We ran ωB97M-V/SMD//B3LYP-D4 on the fourth intermediate in the aqueous cleavage of the Ti-N bond of Ti(OOH)(OH)2-NHTi(OH)3 (a cluster model of titanium nitride in peroxide) by HO2⁻ (keeping its O-O bond) (3 further explicit waters, etchant at 1 mol/L, a path on which the metal first binds the new group; at this point: with the bond whole and a new group other than water on the metal) and found that its Wiberg bond order (WBO) of the titanium–nitrogen bond to the leaving group is 0.58, its IAO charge on the central Ti atom is 1.43 e and its leaving-nitrogen IAO charge is -0.95 e. We ran ωB97M-V/SMD//B3LYP-D4 on the fourth transition state in the aqueous cleavage of the Ti-N bond of Ti(OOH)(OH)2-NHTi(OH)3 (a cluster model of titanium nitride in peroxide) by H2O2 (keeping its O-O bond) (3 further explicit waters, etchant at 1 mol/L, a path on which the metal first binds the new group; at this point: Ti-N breaks) (remark: the vibrations don't confirm a saddle) and found that its Wiberg bond order (WBO) of the titanium–nitrogen bond to the leaving group is 0.04, its IAO charge on the central Ti atom is 1.42 e and its leaving-nitrogen IAO charge is -0.84 e.